With BLYP, we obtain for orthorhombic HfRuSi(100) surface in Pnma (9.5 Å film) (remark: doubtful: it includes the strain energy of another functional's geometry) a surface energy per unit area of 2.1 J/m^2.
With r2SCAN, we obtain for the (010) surface of Ru3Co2Ni2 in Cm (6.4 Å film) a DOS near EF (about ±0.2 eV) of 1.257 states/eV per atom, a spin polarization ratio near the Fermi energy of -14.85 % and a largest local magnetic moment (spin contribution) of 2.030 μB.